{"formula": "asymmetric 50.1° grain boundary (2 -3 0)/(-2 8 -7) (Σ39) in CsCl-type NiAl", "xc": "LAK + Landauer transport", "remark": "the same calculation in r2SCAN missed its lab check on pure metals' clean boundaries; a form of nearly equal energy has another resistance", "area-specific resistance [fΩ m²]": 0.789, "mean electron reflectivity seen from the (2 3̄ 0) grain [%]": 44.4, "mean electron reflectivity seen from the (2̄ 8 7̄) grain [%]": 45.4, "specific Landauer conductance (per unit area) [×10¹⁵ S/m²]": 0.5685}
{"formula": "bcc-Mo(110)/TaN/bcc-Mo(110) with a roughly 5 Å melt-quenched TaN layer", "case": "best of 3 small samples by total energy, bottom/middle/top order, close-packed rows ∥ close-packed rows", "xc": "PBEsol + Landauer transport", "remark": "the same calculation in r2SCAN missed its lab check on sharp joins of pure metals; a learned potential made the glass; the film has reacted with the leads", "area-specific resistance [fΩ m²]": 2.29, "electron reflection coefficient R (mean) [%]": 73.3, "specific Landauer conductance (per unit area) [×10¹⁵ S/m²]": 0.3199}
{"formula": "interface between two C49 ZrSi₂(001) slabs with 7.3 interfacial F atoms per nm²", "case": "bottom-to-top order, close-packed directions parallel", "xc": "r²SCAN + Landauer transport", "remark": "this method missed its lab check on sharp joins of pure metals; an idealized interface; may not be converged; a lower structure may exist", "area-specific resistance [fΩ m²]": 9.99, "electron reflection coefficient R (mean) [%]": 78.8, "specific Landauer conductance (per unit area) [×10¹⁵ S/m²]": 0.07882}
{"formula": "Σ41 (443)[1-10] symmetric tilt grain boundary in fcc Cu", "xc": "PBEsol + Landauer transport", "remark": "the same calculation in r2SCAN missed its lab check; a lower structure may exist; may depend on the cell's size; the boundary changed form in its last relaxation", "area-specific resistance [fΩ m²]": 0.140, "electron reflection coefficient R (mean) [%]": 13.5, "specific Landauer conductance (per unit area) [×10¹⁵ S/m²]": 0.9655}
{"formula": "(9̄ 3 4)/(7 1̄ 1̄6) asymmetric GB (θ = 59°) of MoSi₂ (C11b)", "xc": "PBEsol + Landauer transport", "remark": "the same calculation in r2SCAN missed its lab check on pure metals' clean boundaries; sensitive to the cell, as the crystal has few channels; a form of nearly equal energy has another resistance", "area-specific resistance [fΩ m²]": 17.8, "mean electron reflectivity seen from the (9̄ 3 4) grain [%]": 68.9, "mean electron reflectivity seen from the (7 1̄ 1̄6) grain [%]": 74.1, "specific Landauer conductance (per unit area) [×10¹⁵ S/m²]": 0.04007}
{"formula": "Σ73 (981)[-111] symmetric tilt grain boundary in bcc Mo", "xc": "r²SCAN + Landauer transport", "remark": "this method missed its lab check", "area-specific resistance [fΩ m²]": 0.500, "electron reflection coefficient R (mean) [%]": 36.8, "specific Landauer conductance (per unit area) [×10¹⁵ S/m²]": 0.7357}
{"formula": "the Σ3 (55-4)/(-1-18)[1-10] asymmetric tilt grain boundary in fcc Al", "xc": "PBEsol + Landauer transport", "remark": "the same calculation in r2SCAN missed its lab check", "area-specific resistance [fΩ m²]": 0.218, "mean electron reflectivity seen from the (554̄) grain [%]": 23.0, "mean electron reflectivity seen from the (1̄1̄8) grain [%]": 26.2, "specific Landauer conductance (per unit area) [×10¹⁵ S/m²]": 1.131}
{"formula": "Σ7 (111) twist grain boundary in fcc Ir", "xc": "PBEsol + SOC + Landauer transport", "remark": "the same calculation in r2SCAN missed its lab check; may not be converged", "area-specific resistance [fΩ m²]": 0.506, "electron reflection coefficient R (mean) [%]": 47.9, "specific Landauer conductance (per unit area) [×10¹⁵ S/m²]": 0.9461}
{"formula": "the (11-22)[1-100] symmetric tilt grain boundary in hcp Ru", "xc": "LAK + Landauer transport", "remark": "the same calculation in r2SCAN missed its lab check", "area-specific resistance [fΩ m²]": 0.393, "electron reflection coefficient R (mean) [%]": 39.8, "specific Landauer conductance (per unit area) [×10¹⁵ S/m²]": 1.013}
{"formula": "hcp Ru(0001) / about 10 Å of melt-quenched Ta / hcp Ru(0001) junction", "case": "best of 3 small samples by total energy, bottom/middle/top order, close-packed rows ∥ close-packed rows", "xc": "r²SCAN + Landauer transport", "remark": "this method missed its lab check on sharp joins of pure metals; a learned potential made the glass", "area-specific resistance [fΩ m²]": 2.16, "electron reflection coefficient R (mean) [%]": 78.5, "specific Landauer conductance (per unit area) [×10¹⁵ S/m²]": 0.3635}
{"formula": "Σ59 (3 3 10)[1-10] symmetric tilt grain boundary in bcc W", "xc": "PBEsol + Landauer transport", "remark": "the same calculation in r2SCAN missed its lab check", "area-specific resistance [fΩ m²]": 1.39, "electron reflection coefficient R (mean) [%]": 56.8, "specific Landauer conductance (per unit area) [×10¹⁵ S/m²]": 0.4086}
{"formula": "aluminum on the iridium sublattice at the asymmetric Σ75 boundary between (3 4̄ 0) and (2 1̄1 10) grains of CsCl-type IrAl misoriented by 52.2°", "case": "lowest-energy configuration found, 1.49 antisites/nm²", "xc": "PBEsol + Landauer transport", "remark": "the same calculation in r2SCAN missed its lab check on pure metals' clean boundaries; may not be converged", "area-specific resistance [fΩ m²]": 7.68, "electron reflection coefficient R (mean) [%]": 71.4, "specific Landauer conductance (per unit area) [×10¹⁵ S/m²]": 0.09305}